The band of the bend of SiH bonded to three Si (4 modes per cell) at the reacting site before the step O-H* + MoO2Cl2 → O-MoO2Cl* + HCl on Si(100)-2×1 saturated with one OH and one H per dimer (OH groups aligned on one side of the row) (slab model with a cell area of 1.2 nm²) was studied in r2SCAN+rVV10, where its harmonic wavenumber (intensity-weighted mean) equals 616 cm-1 and its harmonic wavenumber with D in place of H equals 454 cm-1.
Within PBEsol at r2SCAN's lattice, a phosphorus atom occupying a silicon lattice site next to an oxygen vacancy defect in low quartz (silica) (charge -1, C1 symmetry, local vibrational mode: the highest of 2, mostly of atoms other than the defect's P, in a phonon gap) (remark: its lab check passed, but had no case like this) is found to have a harmonic wavenumber of 943 cm-1.
Within PBEsol, the band of the S-C stretch of CH2 bonded to C and S (mixed with the skeletal bend at CH2 bonded to C and S; one mode per cell) at the reacting site after the step EtSH → SEt* + H* (EtSH dissociates at a bond to H) on clean (111) surface of copper (slab model with a cell area of 0.9 nm²) (remark: such values missed their lab check in r2SCAN+rVV10; the product may have lower forms) is found to have a harmonic wavenumber of 604 cm-1.
The band of the N-H stretch of hydrogen-bonded NH bonded to two Si (the lower in wavenumber of 2 such; one mode per cell) at the reacting site after the step N-H* + SiMe3Cl → N-SiMe2Cl* + CH4 on β-Si3N4(0001) with surface densities of 6.0 nm⁻² for NH2 and 6.0 nm⁻² for NH (slab model with a cell area of 1.5 nm²) was studied in PBEsol (remark: such values missed their lab check in r2SCAN+rVV10; the product may have lower forms), where its harmonic wavenumber equals 2939 cm-1.
Within RPBE at r2SCAN's lattice, a hafnium atom occupying a zirconium lattice site next to the hydrogen interstitial in monoclinic zirconia (charge +1, C1 symmetry, local vibrational mode: the 2nd highest of 2, a bend or wag of H across its bond to O) is found to have a harmonic wavenumber of 908 cm-1.
Within PBEsol, the band of the bend of OH bonded to two Al (the 3rd highest in wavenumber of 3 such; one mode per cell) at the reacting site before the step O-H* + Hf(MeCp)2Me(OMe) → O-Hf(MeCp)2(OMe)* + CH4 on (0001)-oriented α-Al2O3 with a hydroxylated surface (15.3 bridging OH sites/nm²) (slab model with a cell area of 1.4 nm²) (remark: such values missed their lab check in r2SCAN+rVV10; less sure, as it couples to atoms that were held) is found to have a harmonic wavenumber of 728 cm-1.
Within ωB97X-D3(BJ), gaseous FeCl3⁻ (quintet, anion of: iron trichloride) is found to have a harmonic wavenumber (mode 1 of 6 in ascending order) of 92 cm-1, a harmonic wavenumber (mode 2 of 6 in ascending order) of 94 cm-1, a harmonic wavenumber (mode 3 of 6 in ascending order) of 119 cm-1, a harmonic wavenumber (mode 4 of 6 in ascending order) of 293 cm-1, a harmonic wavenumber (mode 5 of 6 in ascending order) of 371 cm-1 and a harmonic wavenumber (mode 6 of 6 in ascending order) of 371 cm-1.
Within HSE06 at r2SCAN's lattice, a silicon atom occupying a hafnium lattice site next to the oxygen self-interstitial in monoclinic hafnium oxide (space group P2_1/c, monoclinic) (charge 0, at a 4-fold site of O, C1 symmetry, local vibrational mode: the 2nd highest of 2, mainly a stretch of O-Si) (remark: its lab check passed, but had no case like this; may lie within the host's longitudinal optical band) is found to have a harmonic wavenumber of 851 cm-1.
Within r²SCAN, N on O's site next to P on Si's site in HfSiO4 (space group I41/amd) (charge -2, Cs symmetry, local vibrational mode: the highest of 3, mainly a stretch of P-N) (remark: its lab check passed, but had no case like this; may lie within the host's longitudinal optical band) is found to have a harmonic wavenumber of 1174 cm-1 and a harmonic wavenumber (¹⁵N in place of ¹⁴N at the defect's N) of 1153 cm-1.
The hydrogen interstitial in 3C-silicon carbide (space group F-43m, cubic) (3C polytype, charge +1, Cs symmetry, local vibrational mode: the 2nd highest of 2, a bend or wag of H across its bond to C) was studied in HSE06 at r2SCAN's lattice, where its harmonic wavenumber equals 1007 cm-1.
The band of the antisymmetric C-H stretch of CH3 bonded to O (2 modes per cell) at the reacting site before the step OMe* + H* → MeOH (earlier: MeOH dissociates at a bond to H) on clean (0001) surface of ruthenium (slab model with a cell area of 1.0 nm²) was studied in r2SCAN+rVV10 (remark: such values missed their lab check in r2SCAN+rVV10), where its harmonic wavenumber (intensity-weighted mean) equals 3094 cm-1, its anharmonic wavenumber (Morse estimate) equals 2963 cm-1 and its harmonic wavenumber with D in place of H equals 2297 cm-1.
Within ωB97X-D3(BJ), gaseous Se(OH) (name: hydroxoselenium) is found to have a harmonic wavenumber (mode 1 of 3 in ascending order) of 741 cm-1, a harmonic wavenumber (mode 2 of 3 in ascending order) of 1112 cm-1 and a harmonic wavenumber (mode 3 of 3 in ascending order) of 3840 cm-1.
A beryllium atom occupying a gallium lattice site next to an oxygen atom occupying a nitrogen lattice site in alpha-gallium nitride (charge 0, C3v symmetry, local vibrational mode: the highest of 4, 2-fold degenerate) was studied in PBEsol at r2SCAN's lattice (remark: may lie within the host's longitudinal optical band), where its harmonic wavenumber equals 733 cm-1.
Within rev-vdW-DF2, the band of the Si-Si stretch of SiH3 bonded to Si (mixed with the motion of the slab's own bonds; one mode per cell) at the reacting site after the step SiH4(g) → SiH3* + H* (at the two atoms of one dimer (bare Si and bare Si)) on clean Si0.5Ge0.5(001)-2×1 (slab model with a cell area of 2.5 nm²) (remark: the product may have lower forms) is found to have a harmonic wavenumber of 450 cm-1.
gaseous AsBr3 (name: arsenic tribromide) was studied in ωB97X-D3(BJ), where its harmonic wavenumber (mode 1 of 6 in ascending order) equals 99 cm-1, its harmonic wavenumber (mode 2 of 6 in ascending order) equals 99 cm-1, its harmonic wavenumber (mode 3 of 6 in ascending order) equals 134 cm-1, its harmonic wavenumber (mode 4 of 6 in ascending order) equals 310 cm-1, its harmonic wavenumber (mode 5 of 6 in ascending order) equals 310 cm-1 and its harmonic wavenumber (mode 6 of 6 in ascending order) equals 315 cm-1.
Within rev-vdW-DF2, the band of the Ge-H stretch of GeH bonded to three Ge (one mode per cell) at the reacting site before the step AsH3(g) → AsH2* + H* (at two bonded surface atoms (bare Ge and bare Ge)) on otherwise H-covered Ge(110) (1.4 nm² cell) is found to have a harmonic wavenumber of 1924 cm-1.
A sodium atom occupying a zinc lattice site next to the hydrogen interstitial in wurtzite zinc oxide (space group P6_3mc, hexagonal) (charge 0, Cs symmetry, local vibrational mode: the highest of 4, mainly a stretch of O-H) was studied in PBEsol at r2SCAN's lattice, where its harmonic wavenumber equals 3400 cm-1.
Within ωB97X-D3(BJ), gaseous TaHF⁻ (triplet, anion of: fluorohydridotantalum) is found to have a harmonic wavenumber (mode 1 of 3 in ascending order) of 205 cm-1, a harmonic wavenumber (mode 2 of 3 in ascending order) of 570 cm-1 and a harmonic wavenumber (mode 3 of 3 in ascending order) of 1530 cm-1.
The hydrogen interstitial in cassiterite (tin dioxide) (charge +1, Cs symmetry, local vibrational mode: the 2nd highest of 3, a bend or wag of H across its bond to O) was studied in RPBE at r2SCAN's lattice, where its harmonic wavenumber equals 1183 cm-1.
Within HSE06 at r2SCAN's lattice, the nitrogen interstitial in bixbyite indium oxide (charge 0, C1 symmetry, local vibrational mode: the 2nd highest of 3, an asymmetric In-N-In stretch) (remark: its lab check passed, but had no case like this; may lie within the host's longitudinal optical band) is found to have a harmonic wavenumber of 651 cm-1.